Calculated properties

Task: estimate the r2SCAN-D4//ωB97X-D3(BJ) result for the reaction TeCl(NiPr2)(g) + e⁻ → Te(NiPr2)(g) + Cl⁻(g) (remark: not checked against measurements).
Answer: 0 K thermochemical threshold energy -0.85 eV

Task: estimate the r2SCAN with HSE06 band edges result for a Mg substitutional on In (Mg_In) in ordered In0.5Al0.5P (space group P-4m2) (remark: may be too deep; only probably shallow; this method missed its lab check).
Answer: (0/−1) acceptor level above the valence band 0.07 eV and (0/−1) acceptor level below the conduction band 2.19 eV

Task: estimate the G0W0@ωB97X-D3(BJ)//ωB97X-D3(BJ) result for gaseous InCl3(thf) (name: trichloro(tetrahydrofuran)indium).
Answer: ionization energy of occupied level 1, counted from the highest, degenerate levels grouped 11.3 eV

Q: What does HSE06 ΔSCF on r2SCAN+rVV10 geometries give for a C atom (bonded to H and 2 C) of intact adsorbed acetylacetone (enol) on hydroxylated (-111) facet of m-HfO2 bearing 2.3 terminal and 2.3 bridging OH groups plus 2.3 adsorbed H2O per nm² (at a coverage of 0.76/nm²) (remark: its lab check passed, but had no case like this; at best metastable, as a reacted form is lower)?
A: The BE(C 1s) relative to E_vac of the surface prior to adsorption (single-line experimental calibration) is 290.45 eV.

Q: What does RPBE on r2SCAN geometries give for Cd migration by the vacancy mechanism in IrAl (space group Pm-3m) (on Al's site, paired with a vacancy of Al) (remark: not checked against measurements)?
A: The Eb(solute–vacancy), with Eb > 0 for attraction is -0.10 eV.

Task: estimate the r2SCAN ΔSCF on r2SCAN+rVV10 geometries result for an O atom (in C2H5O; bonded to C, and to Si of the surface) of reacted Si(OEt)4 (split into C6H15FO3Si (with F from the slab, with no bond to the surface) and C2H5O (on Si)) on Si(100)-(2×1), with one F on each dimer atom (coverage 0.85 per nm²) (remark: not checked against measurements; other products may be lower).
Answer: ΔBE(O 1s) vs. O bonded to C and Si in TEOS(g) -0.26 eV, initial-state part of the O 1s shift (relative to O bonded to C and Si in gaseous Si(OEt)4) 1.81 eV and final-state (screening) part of the O 1s shift (relative to O bonded to C and Si in gaseous Si(OEt)4) -2.07 eV

Q: What does DD-PBE0 on HSE06 geometries give for Zn on Ga's site next to interstitial H in zinc-blende GaP (space group F-43m) (charge -1, spin 1/2, about Cs symmetry) (remark: this charge is never the stable one)?
A: The N↑ − N↓ summed over all Ga atoms is 0.41 electrons, the N↑ − N↓ summed over all H atoms is 0.20 electrons, the N↑ − N↓ summed over all P atoms is 0.36 electrons and the N↑ − N↓ summed over all Zn atoms is 0.03 electrons.

Q: What does rev-vdW-DF2 give for I* on Si-terminated PtSi(011) (b < a < c) pre-covered with 5.1 F nm⁻² (1.58 nm² of surface per periodic cell)?
A: The total net Bader charge summed over the adsorbate atoms is -0.05 e, the ΔΦ (after minus before adsorption) is -0.13 eV and the highest harmonic wavenumber of the adsorbate is 112 cm⁻¹.

Task: estimate the r2SCAN+rVV10 result for a 6-atom Re cluster on the β-Si3N4(10-10) surface with NH2 and NH groups at 4.5 and 4.5 per nm², respectively (best structure from the search, no reaction with the substrate) (remark: this method missed its lab check; may include a change of the surface itself).
Answer: binding energy per atom relative to isolated adatoms (positive = bound) 4.18 eV, E_f/atom, referenced to the bulk metal 3.02 eV and E_bind per atom, free-atom reference (positive = stable) 4.94 eV

Task: estimate the r2SCAN+rVV10 result for an MFM capacitor at V = 0 (film: Pca21 Hf0.5Zr0.5O2 (001), both electrodes: TiN (111) with Ti termination) (8 cation planes thick, ordered alloy, rock-salt TiN strained to fit the film, abrupt single-domain model, polarization counted from cubic fluorite, with W in place of the metal of the electrode's first plane at its top interface, polarized toward the top interface, planes counted from the interface that the polarization points away from) (remark: not checked against measurements).
Answer: out-of-plane polar offset Δz(cation–anion) at cation plane 2 0.30 Å, out-of-plane polar offset Δz(cation–anion) at cation plane 3 0.31 Å, out-of-plane polar offset Δz(cation–anion) at cation plane 4 0.31 Å, out-of-plane polar offset Δz(cation–anion) at cation plane 5 0.31 Å, out-of-plane polar offset Δz(cation–anion) at cation plane 6 0.32 Å and out-of-plane polar offset Δz(cation–anion) at cation plane 7 0.32 Å

Q: What does DD-r2SCAN give for a Sn substitutional on Zr (Sn_Zr) in monoclinic ZrO2 (space group P2_1/c) (spin-polarized, total moment 1 μB at charge state -1 and 0 μB at charge state -2) (remark: one charge is never the lowest (negative U))?
A: The (−1/−2) double acceptor level above the valence band is 4.61 eV and the (−1/−2) double acceptor level below the conduction band is 1.40 eV.

Q: What does r2SCAN on HSE06 geometries give for a substitutional Cd atom (Cd_Ge) in Ge (at the measured lattice, charge -1, spin 1/2, about Cs symmetry, nucleus: Ge with 4 Ge at 2.44 to 2.46 Å, 6.25 Å from the atom with the most spin, mean of 2 alike) (remark: probably depends on the cell's size; sensitive to the k-mesh)?
A: The atomic spin population (Voronoi partitioning) is 0.026 electrons.

Task: estimate the TASK result for oxygen-vacancy–sulfur complex near the interface of an amorphous HfO2 film on amorphous In2O3 (a-HfO2 side of interface 1, d = 5.4 Å) (remark: one site in one model; a metastable level in HSE06; the defect moves or rebonds away from this site; includes a wider rearrangement of the stack; an unsure charge correction; its depth differs with its charge; the same calculation in HSE06 missed its lab check).
Answer: thermodynamic transition level ε(+4/+3) relative to the valence band maximum of amorphous In2O3 1.67 eV

Q: What does LAK on r2SCAN geometries give for an O atom (of a hydroxyl; neighbours In at 2.26 Å (which has 6 O), Zn at 2.34 Å (5 O), Zn at 2.42 Å (5 O), In at 2.64 Å (6 O); H at 0.968 Å; 0.97 Å from the defect) at interstitial H (charge -1; as a hydroxyl; nearest metals In at 2.5 Å, Zn at 2.6 Å, In at 2.7 Å, In at 2.7 Å and Zn at 2.8 Å) in amorphous In-Ga-Zn-O (In:Ga:Zn = 1:2:1) (remark: such values missed their lab check; a learned potential made the glass; it may ionize in a larger cell; metals trap two of the electrons, and in HSE06 such forms are almost never as stable as charge +1; includes a lasting rearrangement of the glass)?
A: The ¹⁷O quadrupolar coupling constant C_Q is -6.65 MHz and the quadrupole asymmetry parameter η is 0.40.

Task: estimate the r2SCAN on HSE06 geometries result for a Ti substitutional on In next to a N substitutional on O (Ti_In–N_O) in cubic In2O3 (charge +3, spin 1/2, on the In site with 6 O at a mean 2.19 Å, about C1 symmetry, nucleus: In with 5 O at 2.11 to 2.18 Å, 2.63 Å from the atom with the most spin) (remark: the isotropic part lacks core polarization).
Answer: ¹¹⁵In isotropic hyperfine constant -48.7 MHz and anisotropic ¹¹⁵In hyperfine interaction constant b (A∥ = a + 2b) 6.47 MHz

Q: What does LAK on r2SCAN geometries give for a Ga atom (bonded to 4 O; 3.63 Å from the defect) at an O vacancy (charge 0; the missing O was bonded to 1 In and 2 Ga; nearest metals Ga at 1.3 Å, Ga at 1.8 Å, In at 2.4 Å, Ga at 3.3 Å and Ga at 3.6 Å) in a-InGaO (In:Ga = 1:5) (remark: such values missed their lab check; a learned potential made the glass)?
A: The ⁷¹Ga quadrupolar coupling constant C_Q is 10.9 MHz.

Q: What does PBEsol ΔSCF on r2SCAN+rVV10 geometries give for a C atom (in C6H18HfN3; bonded to 3 H and N; one of 6 alike) of the adsorbed product of the step N-H* + Hf(NMe2)4 → N-Hf(NMe2)3* + HNMe2 on GaN(10-10), with one NH2 on each top Ga and one H on each top N (coverage 1.01 per nm²) (remark: not checked against measurements; the product may have lower forms)?
A: The core-level shift of C 1s, referenced to C bonded to 3 H and N in isolated Hf(NMe2)4, mean of 8 such atoms is -1.55 eV.

Task: estimate the HISS result for a Sb substitutional on La (Sb_La) in hexagonal La2O3 (space group P-3m1) (total spin moment of 0 μB in the +2 charge state and 1 μB in the +1 charge state, with a metastable structure in the +1 charge state) (remark: one charge is never the lowest (negative U)).
Answer: offset ΔQ of the potential energy curve minima for charge states +2 and +1 7.66 amu^½ Å and largest atomic displacement between the +2 and +1 charge states 0.85 Å

Q: What does optB88-vdW on rev-vdW-DF2 geometries give for an ordered monolayer of the phosphonic acid C6H7O3P (R-PO(OH)2 → RPO3H* + H*, R = phenyl, H* on a surface anion) on bare tetragonal SrTiO3(001), TiO2-ended (3.3 molecules/nm², 1 per cell) (remark: not checked against measurements)?
A: The reaction energy per molecule relative to the uncoated surface and gas-phase molecules (negative = favorable) is -3.60 eV.

Q: What does PBEsol at r2SCAN's lattice give for H in an interstitial position (H_i) in zinc-blende ZnS (charge -1, C2v symmetry, local vibrational mode: the highest of 3)?
A: The harmonic wavenumber for a supercell of 64 lattice sites with single-k-point sampling is 1207 cm⁻¹.

Q: What does DFT-HSE06 give for B in an interstitial position (B_i) in quartz (SiO2) (space group P3_221) (total spin moment of 0 μB in the -1 charge state and 1 μB in the -2 charge state, with a metastable structure in the -2 charge state) (remark: such values missed their lab check)?
A: The Franck–Condon relaxation energy in charge state -1 after a vertical transition from charge state -2 is 1.30 eV, the Huang–Rhys factor in charge state -1, starting from the geometry of charge state -2 is 42, the effective harmonic phonon energy of the q = -1 potential energy curve in the -1/-2 configuration coordinate diagram is 25 meV, the Franck–Condon relaxation energy in charge state -2 after a vertical transition from charge state -1 is 1.28 eV, the Huang–Rhys factor in charge state -2, starting from the geometry of charge state -1 is 34 and the effective harmonic phonon energy of the q = -2 potential energy curve in the -1/-2 configuration coordinate diagram is 30 meV.

Task: estimate the harmonic transition-state theory on r2SCAN+rVV10//rev-vdW-DF2 result for the reaction Hf(MeCp)2* → Hf(cyclo[C(CH2)CHCHCHCH])(MeCp)* + H* on Hf/N-terminated HfN(100) (remark: the same calculation in rev-vdW-DF2 missed its lab check on barriers; the barrier may be too low, as DFT didn't follow the whole path).
Answer: log10(kf/s⁻¹) at 200 °C 8.0, log10(kf/s⁻¹) at 300 °C 8.8 and log10(kf/s⁻¹) at 400 °C 9.4

Task: estimate the DFT-r2SCAN result for an In atom (bonded to 6 O at 2.12 to 2.26 Å) in a-InZnO (In:Zn = 1:1) (pristine structure from quench run 6) (remark: such values missed their lab check, which had only other elements; a learned potential made the glass).
Answer: C_Q (e²qQ/h) of ¹¹⁵In -63 MHz and quadrupole asymmetry parameter η 0.65

Task: estimate the r2SCAN+rVV10 on rescaled rev-vdW-DF2 geometries result for outward transport of hydrogen atoms at the NiAl (100) facet terminated by aluminum (H coverage 1.5 nm⁻², lowest-energy subsurface site (depth ≤ 2.15 Å) → lowest-energy adsorption site) (remark: not checked against measurements).
Answer: overall electronic energy barrier (w/o ZPVE) 0.12 eV